Computed values

1. zinc-blende InP (F-43m, no. 216), silicon-on-indium substitution (Si_In), +1 charge state, Td symmetry: HSE06 at r2SCAN's lattice (remark: further local modes may be missing) ⟨d(Si–P)⟩ (defect Si, 4 neighbors, 64-site cell, 1 k-point) 2.316 Å